Computed values

Li4AgF5 (R-3m) was studied in PET-MAD-S 1.6 (machine-learned potential), where its energy of formation equals -2.77 eV per atom.
Within DFT-r2SCAN, NbTaLaYO₈ (P2) is found to have a mean distance from the La site to its 6 nearest neighbours of 2.436 Å.
Within DFT-PBEsol, HfWO5 (Pmn21) (-1% uniaxial strain along [100]) is found to have a calculated band gap of 0.88 eV.
Nb₂VN₃ (P6̄m2) was studied in DFT-PBE, where its volume equals 10.3 Å³ per atom.